We ran GGA-PBEsol on AlAsO₄(100) surface [Cmmm] (15.0 Å thick film) and found that its surface energy is 2.26 J m⁻².
We ran PET-OMat-S (machine-learned potential) on FeCo₂Pt(110) surface [P4mm] (5.6 Å thick film) and found that its surface energy is 2.29 J m⁻².
When the (001) surface of ZrNb2Mo2 [Cmcm] (7.0 Å film) is calculated with GGA-PBEsol, the surface energy is 2.45 J m⁻².
We ran r2SCAN+SOC on BaSrAu₄(100) surface [Immm] (4.7 Å thick film) (remark: doubtful: it includes the strain energy of another functional's geometry) and found that its surface energy is 0.73 J m⁻².
We ran HISS+SOC on LaPdAuSn₂(010) surface [P2₁/m] (6.9 Å thick film) (remark: doubtful: it includes the strain energy of another functional's geometry) and found that its surface energy is 1.07 J m⁻².
When Y₅AuSe₄(100) surface [I4/m] (4.5 Å thick film) is calculated with r²SCAN, the surface energy is 0.99 J m⁻².
We ran PET-OMAD-S (machine-learned potential) on SrZn₃(100) surface [C2/m] (6.1 Å thick film) and found that its surface energy is 0.56 J m⁻².
When Ge₂SeTe(010) surface [Cm] (10.1 Å thick film) is calculated with rev-vdW-DF2 (remark: doubtful: it includes the strain energy of another functional's geometry), the surface energy is 0.49 J m⁻².
When Ir(0001) surface [P6₃/mmc] (15.5 Å thick film) is calculated with WC (remark: doubtful: it includes the strain energy of another functional's geometry), the surface energy is 2.69 J m⁻².
When Zr₂Fe₃Si(101̄0) surface [P6₃/mmc] (4.3 Å thick film) is calculated with HISS (remark: doubtful: it includes the strain energy of another functional's geometry), the surface energy is 2.08 J m⁻².
We ran vdW-DF-cx on CrIr₂Zn(110) surface [P4/mmm] (3.8 Å thick film) (remark: doubtful: it includes the strain energy of another functional's geometry) and found that its surface energy is 3.35 J m⁻².
When the (010) surface of Mg3RhGa2 [Immm] (8.8 Å film) is calculated with WC (remark: doubtful: it includes the strain energy of another functional's geometry), the surface energy is 1.10 J m⁻².
We ran r²SCAN on KAuCl₂(100) surface [C2/m] (16.3 Å thick film) and found that its surface energy is 0.08 J m⁻².
When the (110) surface of HfPtNiIn [F-43m] (4.5 Å film) is calculated with HSE (remark: doubtful: it includes the strain energy of another functional's geometry), the surface energy is 1.47 J m⁻².
When Sc₂InN(101̄0) surface [P6₃/mmc] (14.0 Å thick film) is calculated with HSE (remark: doubtful: it includes the strain energy of another functional's geometry), the surface energy is 1.78 J m⁻².
When MnNiSe₂(101̄0) surface [P3̄m1] (12.6 Å thick film) is calculated with PET-OMat-S (machine-learned potential), the surface energy is 0.45 J m⁻².
When Sc₃AsTe₃(010) surface [P2₁/m] (9.9 Å thick film) is calculated with SevenNet-0 (machine-learned potential), the surface energy is 0.56 J m⁻².
We ran GGA-PBEsol on the (100) surface of Ti5In2Sn [I4/mmm] (6.2 Å film) and found that its surface energy is 1.62 J m⁻².
When the (001) surface of RbZnI3 [C2/m] (5.8 Å film) is calculated with SevenNet-0+D3(BJ) (machine-learned potential), the surface energy is 0.12 J m⁻².
We ran r2SCAN+SOC on Hf₃PtCu₂Zn₃(101̄0) surface [P6̄2m] (17.7 Å thick film) (remark: doubtful: it includes the strain energy of another functional's geometry) and found that its surface energy is 2.23 J m⁻².
We ran r²SCAN on the (100) surface of RhNiP [P4/nmm] (6.9 Å film) and found that its surface energy is 1.86 J m⁻².
When the (100) surface of TiIr2 [Cmmm] (5.8 Å film) is calculated with LDA (remark: doubtful: it includes the strain energy of another functional's geometry), the surface energy is 3.78 J m⁻².
We ran SOGGA on the (100) surface of LaPdNiGe2 [P4/nmm] (8.4 Å film) and found that its surface energy is 1.44 J m⁻².
We ran r2SCAN+SOC on Au₅Ag(101̄0) surface [P6̄2m] (4.3 Å thick film) (remark: doubtful: it includes the strain energy of another functional's geometry) and found that its surface energy is 1.18 J m⁻².
We ran WC on the (11-20) surface of In4GaTe3Se2 [R-3m] (4.2 Å film) (remark: doubtful: it includes the strain energy of another functional's geometry) and found that its surface energy is 0.28 J m⁻².
We ran PET-OMat-S (machine-learned potential) on Ag₄Cu(100) surface [C2/m] (9.4 Å thick film) and found that its surface energy is 0.94 J m⁻².
We ran r²SCAN on the (0001) surface of Ta4Mo3 [R-3m] (6.5 Å film) and found that its surface energy is 3.14 J m⁻².
We ran LDA on the (0001) surface of Pt8Ag [P-31m] (20.4 Å film) (remark: doubtful: it includes the strain energy of another functional's geometry) and found that its surface energy is 1.97 J m⁻².
When Rh₃Ga(100) surface [Pmmn] (4.4 Å thick film) is calculated with SOGGA (remark: doubtful: it includes the strain energy of another functional's geometry), the surface energy is 2.00 J m⁻².
We ran HSE on CaIn₂Ir₄Sn₄(001) surface [I4̄2m] (9.6 Å thick film) (remark: doubtful: it includes the strain energy of another functional's geometry) and found that its surface energy is 1.65 J m⁻².
We ran HSE on Ni₄Cu(110) surface [I4/m] (7.8 Å thick film) (remark: doubtful: it includes the strain energy of another functional's geometry) and found that its surface energy is 1.54 J m⁻².
We ran HSE on NiAs-type IrSn(110) surface (10.4 Å thick film) (remark: doubtful: it includes the strain energy of another functional's geometry) and found that its surface energy is 1.33 J m⁻².